First-principles data

GFN1-xTB (tight binding) predicts that HfSi2N4 (space group R3m) ((11-20)-plane biaxial strain: -2%) has a m_e* of 2.54 mₑ.